First-principles data

reduced-density amorphous InGaZnO4 (ρ = 5.24 g cm⁻³), O atom (neighbours Ga at 1.83 Å (which has 4 O), Zn at 2.03 Å (4 O), In at 2.10 Å (5 O)), non-defective cell, melt-quench realization 1, spectrum broadened by 1 eV, photon energies calibrated using the experimental ZnO peak
functional: LAK with a full core hole on r²SCAN geometries
remark: such values missed their lab check; a learned potential made the glass
rising-edge energy at 0.25 Mb in the O K-edge absorption spectrum: 531.63 eV
O K-edge XAS intensity-weighted average energy (IWAE, 528–548 eV): 538.35 eV
X-ray absorption peak energy Ep (O K edge, 1st of 4 peaks): 533.5 eV
hν at the 2nd of 4 O K-edge absorption maxima: 536.4 eV
E_peak (O K-edge absorption, peak 3 of 4): 539.8 eV
energy of the 4th of 4 peaks in the oxygen K-edge X-ray absorption spectrum: 543.2 eV